Simulation summary

orthorhombic boron monoselenide (space group Fmm2), two-dimensional (2D) nanosheet, 1 layer thick by evGW0@r2SCAN => theoretical E$_{gap}$ 4.44 eV
monoclinic Zr$_2$CoGe$_2$ (space group C2/m) by HSE12s => theoretical E$_{gap}$ 0.00 eV